Q: What does r²SCAN give for MgPdPt4Sb (#123)?
A: The density of electronic states g(E) within roughly 0.2 eV on either side of the Fermi level is 0.345 states/eV per atom.

Task: estimate the WC result for BiGeLu (#63).
Answer: density of electronic states g(E) within roughly 0.2 eV on either side of the Fermi level 0.388 states/eV per atom

Task: estimate the r2SCAN+SOC result for BaCu2MgP2 (#164) (+1% biaxial (11-20) strain at constant perpendicular cell length).
Answer: density of electronic states g(E) within roughly 0.2 eV on either side of the Fermi level 0.084 states/eV per atom

Q: What does HSE12s give for Ag2Al4MoNb (#115)?
A: The density of electronic states g(E) within roughly 0.2 eV on either side of the Fermi level is 0.410 states/eV per atom.

Q: What does GGA-PBEsol give for GeLuNi4 (#216) (same cell size and shape as LuNi4Sn)?
A: The density of electronic states g(E) within roughly 0.2 eV on either side of the Fermi level is 0.893 states/eV per atom, the directionally averaged bare plasma frequency is 3.048 eV and the orientation-averaged ρλ product is 14.76 10⁻¹⁶ Ω m².

Task: estimate the PBEsol+SOC result for Al3NiTi2 (#166).
Answer: density of electronic states g(E) within roughly 0.2 eV on either side of the Fermi level 1.091 states/eV per atom

Q: What does WC give for ScGe (Cmcm) (+3% shear strain between [001] and [100])?
A: The density of electronic states g(E) within roughly 0.2 eV on either side of the Fermi level is 0.519 states/eV per atom and the average electron speed at the Fermi level is 4.344 10⁵ m/s.

Task: estimate the GGA-PBEsol result for ruthenium monosilicide (#14).
Answer: density of electronic states g(E) within roughly 0.2 eV on either side of the Fermi level 0.537 states/eV per atom